Calculated properties

| Compound | Space group | Case | Method | Result |
|---|---|---|---|---|
| ordered HfGe0.5Si1.5(102) surface | Amm2, no. 38 | - | r2SCAN | surface energy 1.28 J/m2 |
| TmRu | Pm-3m | (110) surface | r2SCAN | surface energy 1.84 J/m2 |
| Cs2SiSe3 | C2/m, no. 12 | - | r2SCAN+rVV10 | mean surface energy of the equilibrium shape 0.23 J/m²; share of the equilibrium shape on its main form of face 36 %; flatness of the equilibrium shape 1.14; elongation of the equilibrium shape 1.21; sphericity of the equilibrium shape 0.90; formation energy of a 5 nm particle -1.119 eV per atom |
| Zr4Pb3C3 | R-3m, no. 166 | - | r2SCAN | volume 19.4 Å³/atom |
| Na2La7 | P-3m1 | - | r2SCAN+rVV10 | volume 37.8 Å³/atom |
| RuOsAl2Si | I4mm, no. 107 | - | r2SCAN | net magnetic moment 0.00 μB/atom |
| Ga15PbSnSb15 | R3m, no. 160 | - | r2SCAN+rVV10 | net magnetic moment 0.00 μB/atom |
| K5SbTe | P6_3/mmc, no. 194 | - | HSE06+D3 | calculated least direct gap 1.40 eV; calculated band gap with spin-orbit coupling 1.20 eV; density 2.57 g/cm³; energy above competing phases 47 meV/atom |